formula  symmetry  case  functional  remark  result
VPd7  I4/mmm  -1% uniaxial strain along [110]  r2SCAN+rVV10  -  density of states within about 0.2 eV of the Fermi level 0.925 states/eV per atom
monoclinic GeClBr  #12  -  RS-DDH  -  calculated smallest direct gap 3.966 eV
tetragonal IrCu  #141  -  HSE03  -  density of states within about 0.2 eV of the Fermi level 0.624 states/eV per atom; mean Fermi velocity 3.648 10⁵ m/s
hexagonal Ba2AgAuP2  #187  on the lattice of Ba2AgAuAs2  r2SCAN  -  mean distance to the nearest neighbour 2.933 Å; mean distance from the P site to its 3 nearest neighbours 2.655 Å
monoclinic V4Ni  #12  -  r2SCAN  -  density of states within about 0.2 eV of the Fermi level 1.036 states/eV per atom
rhombohedral RbCrSe2  #160  -  mTASK  -  net magnetic moment 0.75 μB/atom
hexagonal SiPdGe  #189  -  PBEsol  -  formation energy -0.04 eV/atom
rhombohedral FrFeF6  #148  -  HISS  without LO-TO splitting  highest zone-center phonon frequency 704 cm-1